Calculated properties

Calculations on trirutile LiNbWO6 with r2SCAN yield a mean Bader charge on lithium atoms of 0.92 e, a mean Bader charge on niobium atoms of 2.92 e, a mean Bader charge on tungsten atoms of 3.08 e and a mean Bader charge on oxygen atoms of -1.15 e.
With r2SCAN+rVV10, we obtain for Ag3Sc3ZrTe8 (space group R-3m) a mean Bader charge on silver atoms of 0.32 e, a mean Bader charge on scandium atoms of 1.68 e, a mean Bader charge on zirconium atoms of 1.85 e and a mean Bader charge on tellurium atoms of -0.98 e.
Calculations on Ti3Pd4Zn2 (space group C2/m) with r2SCAN yield a mean Bader charge on titanium atoms of 1.47 e, a mean Bader charge on palladium atoms of -1.01 e and a mean Bader charge on zinc atoms of -0.18 e.
Calculations on CaNiGeH (space group P4/nmm) with r2SCAN yield a mean Bader charge on calcium atoms of 1.45 e, a mean Bader charge on nickel atoms of -0.28 e, a mean Bader charge on germanium atoms of -0.42 e and a mean Bader charge on hydrogen atoms of -0.75 e.
Calculations on C16H32N2O9 (space group C2) with r2SCAN+rVV10 yield a mean Bader charge on carbon atoms of 0.37 e, a mean Bader charge on hydrogen atoms of 0.22 e, a mean Bader charge on oxygen atoms of -1.21 e and a mean Bader charge on nitrogen atoms of -1.05 e.
With r2SCAN, we obtain for Y2Ni12P7 (space group P-6) a mean Bader charge on yttrium atoms of 1.71 e, a mean Bader charge on nickel atoms of 0.10 e and a mean Bader charge on phosphorus atoms of -0.66 e.
With r2SCAN, we obtain for Ni2Pd4As3 (space group Amm2) a mean Bader charge on nickel atoms of 0.18 e, a mean Bader charge on palladium atoms of -0.04 e and a mean Bader charge on arsenic atoms of -0.07 e.
With r2SCAN+rVV10, we obtain for KTl4Cl5 (space group Immm) a mean Bader charge on potassium atoms of 0.85 e, a mean Bader charge on thallium atoms of 0.72 e and a mean Bader charge on chlorine atoms of -0.75 e.
With r2SCAN, we obtain for V5W6Mo (space group Immm) a mean Bader charge on vanadium atoms of 0.76 e, a mean Bader charge on tungsten atoms of -0.61 e and a mean Bader charge on molybdenum atoms of -0.09 e.
Calculations on Y3RuIn5 (space group P-62m) with r2SCAN yield a mean Bader charge on yttrium atoms of 1.58 e, a mean Bader charge on ruthenium atoms of -1.36 e and a mean Bader charge on indium atoms of -0.68 e.
With r2SCAN+rVV10, we obtain for GaTeCl (space group Pnnm) a mean Bader charge on gallium atoms of 0.93 e, a mean Bader charge on tellurium atoms of -0.31 e and a mean Bader charge on chlorine atoms of -0.62 e.
Calculations on Sc4PdGe3 (space group Pmm2) with r2SCAN yield a mean Bader charge on scandium atoms of 1.53 e, a mean Bader charge on palladium atoms of -1.71 e and a mean Bader charge on germanium atoms of -1.47 e.
Calculations on HoPd2Si (space group Pnma) with r2SCAN yield a mean Bader charge on holmium atoms of 1.67 e, a mean Bader charge on palladium atoms of -0.87 e and a mean Bader charge on silicon atoms of 0.07 e.
With r2SCAN, we obtain for Ca2MgAu3Ge4 (space group P-4m2) a mean Bader charge on calcium atoms of 1.45 e, a mean Bader charge on magnesium atoms of 1.58 e, a mean Bader charge on gold atoms of -1.06 e and a mean Bader charge on germanium atoms of -0.32 e.
Calculations on BaMnCuAs2 (space group I-4m2) with r2SCAN yield a mean Bader charge on barium atoms of 1.35 e, a mean Bader charge on manganese atoms of 0.85 e, a mean Bader charge on copper atoms of 0.12 e and a mean Bader charge on arsenic atoms of -1.16 e.
With r2SCAN, we obtain for Gd2ZnO4 (space group C2/m) a mean Bader charge on gadolinium atoms of 2.13 e, a mean Bader charge on zinc atoms of 1.21 e and a mean Bader charge on oxygen atoms of -1.37 e.
Calculations on Ca6PdAg5 (space group Cmmm) with r2SCAN yield a mean Bader charge on calcium atoms of 1.34 e, a mean Bader charge on palladium atoms of -1.64 e and a mean Bader charge on silver atoms of -1.27 e.
Calculations on La2NHTe (space group I-4m2) with r2SCAN yield a mean Bader charge on lanthanum atoms of 1.81 e, a mean Bader charge on nitrogen atoms of -1.68 e, a mean Bader charge on hydrogen atoms of -0.64 e and a mean Bader charge on tellurium atoms of -1.29 e.
With r2SCAN+rVV10, we obtain for LaZnInSe3 (space group Cmcm) a mean Bader charge on lanthanum atoms of 1.83 e, a mean Bader charge on zinc atoms of 0.69 e, a mean Bader charge on indium atoms of 0.67 e and a mean Bader charge on selenium atoms of -1.06 e.
Calculations on BaSn4(PO4)6 (space group R-3) with r2SCAN yield a mean Bader charge on barium atoms of 1.70 e, a mean Bader charge on tin atoms of 2.77 e, a mean Bader charge on phosphorus atoms of 3.91 e and a mean Bader charge on oxygen atoms of -1.51 e.
Calculations on Sr5Ir2Ga5 (space group C2/m) with r2SCAN yield a mean Bader charge on strontium atoms of 1.32 e, a mean Bader charge on iridium atoms of -1.66 e and a mean Bader charge on gallium atoms of -0.66 e.
Calculations on NiPt3 (space group Imm2) with r2SCAN yield a mean Bader charge on nickel atoms of 0.53 e and a mean Bader charge on platinum atoms of -0.18 e.
Calculations on CaMoF6 (space group R-3) with r2SCAN+U yield a mean Bader charge on calcium atoms of 1.72 e, a mean Bader charge on molybdenum atoms of 2.67 e and a mean Bader charge on fluorine atoms of -0.73 e.
With r2SCAN, we obtain for RbAgO (space group I4/mmm) a mean Bader charge on rubidium atoms of 0.82 e, a mean Bader charge on silver atoms of 0.33 e and a mean Bader charge on oxygen atoms of -1.15 e.